Q: What does r²SCAN give for Au₂BaSe₂ (I4₁/amd)?
A: The r2SCAN gap without the coupling is 1.67 eV.